DFT results

NiSiTe (Pca21), free carriers (electrons) by HSE06 + SOC → Seebeck coefficient at 300 K (doping 1e+18 per cm³) 36 μV/K, Seebeck coefficient at 300 K (doping 1e+19 per cm³) 35 μV/K, Seebeck coefficient at 300 K (doping 1e+20 per cm³) 30 μV/K, Seebeck coefficient at 300 K (doping 1e+21 per cm³) -19 μV/K
Nb (Cccm) by r²SCAN → highest phonon energy 30 meV